Computed values

Within HSE, a film with its surfaces parallel to the (11-20) planes of NbCaB4 (roughly 8 Å in thickness, outermost Ca sites occupied by Mg) is found to have a density of states within about 0.2 eV of the Fermi level of 0.291 states/eV per atom.
The (0001) surface of Sr3MnN3 [P63/m] (10.4 Å film) was studied in GGA-PBEsol, where its surface energy equals 0.64 J/m2.
SnSi3C2Ge2 [P3m1, no. 156] was studied in GGA-PBEsol, where its elastic constant C33 equals 264.0 GPa, its elastic constant C44 equals 58.34 GPa, its Poisson's ratio (Hill average) equals 0.254, its Vickers hardness (empirical estimate) equals 9.319 GPa, its longitudinal speed of sound in a polycrystal equals 6.389 km/s and its transverse speed of sound in a polycrystal equals 3.669 km/s.
Mo substituting for Cu (MoCu) in SnHgCu2Te4 [I-42m, no. 121] (1 of 8 replaced) was studied in GGA-PBEsol (remark: doubtful), where its substitution energy equals 2.32 eV.
Within PET-OMAD-S (machine-learned potential), Cu substituting for Au (CuAu) in Au2Zr [I4/mmm, no. 139] (1 of 18 replaced) is found to have a substitution energy of 0.77 eV.
A neutral Al-on-Zr antisite defect (AlZr) in Al2GaZr [I4/mmm, no. 139] (36-atom simulation cell) was studied in PBEsol+SOC, where its density of states within about 0.4 eV of the Fermi level equals 0.323 states/eV per atom.
Zn substituting for Ni (ZnNi) in AlNiGe [F-43m, no. 216] (1 of 8 replaced) was studied in PET-OMat-S (machine-learned potential), where its substitution energy equals 1.40 eV.
The (010) surface of BaVS3 [Cmc21] (5.7 Å film) was studied in GGA-PBEsol, where its density of states within about 0.2 eV of the Fermi level equals 0.693 states/eV per atom, its spin polarisation near the Fermi level equals 81.10 % and its largest spin moment on one atom equals 0.488 μB.
Within vdW-DF2, BNbO4 [F-43m] (remark: doubtful: it includes the strain energy of another functional's geometry) is found to have an energy of formation of -2.75 eV/atom.
A neutral Sb-on-Te antisite in Sb4Te2S [R-3m] (28-atom cell, from the pure elements) was studied in rVV10, where its defect formation energy equals 0.40 eV.
Zr substituting for La (ZrLa) (9-fold site) in La8As5P [I-4, no. 82] (1 of 16 replaced) was studied in HSE, where its density of states within about 0.4 eV of the Fermi level equals 0.681 states/eV per atom.
A neutral H interstitial defect (H(i)) in TlKCl2 [R-3m, no. 166] (28-atom simulation cell) was studied in AM05, where its net spin moment of the cell equals 1 μB.
A neutral Fe vacancy (VFe) in Fe3MgC [Pm-3m, no. 221] (vs. pure elements, 35 atoms/cell) was studied in MACE-MPA-0 (machine-learned potential), where its defect formation energy equals 0.80 eV.
Within rev-vdW-DF2, Re at a substitutional site (ReIr) in iridium (Ir) [I4/mmm, no. 139] (1 of 36 replaced) (remark: doubtful: it includes the strain energy of another functional's geometry) is found to have a substitution energy of -0.74 eV.
Within MACE-MPA-0 (machine-learned potential), a (100)-oriented surface of Sn2PdLa [Cmcm, no. 63] (6.7-Å-thick slab) is found to have a surface energy of 0.85 J/m2.
In7GeN6As2 [Pmm2, no. 25] (two solute atoms far from each other) was studied in r2SCAN+D3(BJ) (remark: doubtful), where its interaction energy of the pair (negative for attraction) equals 0.242 eV.
Within MACE-MPA-0 (machine-learned potential), Al2PtPd5 [I4/mmm, no. 139] is found to have an elastic Debye temperature of 321.4 K.
Within r²SCAN, Al substituting for Ga (AlGa) (site 2 of 7) in Ga7InN8 [Pm, no. 6] (1 of 14 replaced) is found to have a lattice constant a of 5.587 Å, a lattice constant b of 3.218 Å, a lattice constant c of 10.50 Å, a mean distance from the doped site to its 4 nearest neighbours of 1.910 Å and a change in volume per atom of -0.527 %.
A (11-20)-oriented surface of Ti2HfSiC4 [P3m1, no. 156] (8.4-Å-thick slab) was studied in r2SCAN+rVV10, where its electron affinity equals 3.02 eV.
Si [P43212] was studied in BEEF-vdW, where its median energy of the optical transitions equals 3.014 eV.
MoTaN [P4/nmm, no. 129] was studied in r2SCAN+SOC, where its density of states within about 0.4 eV of the Fermi level equals 0.260 states/eV per atom.
Within DD-PBE0, low-pressure magnesium boronitride is found to have a theoretical widest gap near the Fermi level of 3.301 eV and a theoretical gap between filled and empty levels of 3.301 eV.
Within r²SCAN, a (10-10)-oriented surface of AlAu4Mg2Sr [R-3m, no. 166] (5.2-Å-thick slab) is found to have a surface energy of 0.87 J/m2.
A neutral Bi vacancy (VBi) in BiSn2Ba5 [I4/mcm, no. 140] (vs. pure elements, 32 atoms/cell) was studied in r²SCAN, where its defect formation energy equals 3.56 eV.
A (100)-oriented surface of BiNa2Rb [Pmmn, no. 59] (10.9-Å-thick slab) was studied in HSE, where its theoretical band gap equals 0.52 eV.
Mg substituting for In (MgIn) in indium monobismuthide (InBi) [P4/nmm, no. 129] (1 of 16 replaced) was studied in LDA (remark: doubtful), where its density of states within about 0.4 eV of the Fermi level equals 0.366 states/eV per atom.
Within rev-vdW-DF2, RuB2 [Pmmn] is found to have a density of states within about 0.4 eV of the Fermi level of 0.256 states/eV per atom.
A two-dimensional structure of ThOPo [P4/nmm, no. 129] (layer number N = 1) was studied in r2SCAN+D3(BJ), where its mean electron mass equals 0.29 m_e.
VCs2F4 [I4/mmm, no. 139] was studied in PBEsol+DMFT (remark: not the ground state), where its largest lasting moment of a d shell in the paramagnet equals 2.967 μB and its largest instantaneous moment of a d shell equals 3.001 μB.
Within HSE, Zr2NiGeSi [C2/m] is found to have a volume of 16.3 Å³/atom.
Within r²SCAN, Sr substituting for La in NaLaS2O8 [P-1] (1 in 4) is found to have a theoretical widest gap near the Fermi level of 5.052 eV and a theoretical gap between filled and empty levels of 0.000 eV.
The (10-10) surface of Pt2PdTe6 [P-31m] (12.1 Å film) was studied in HSE, where its theoretical band gap equals 0.00 eV.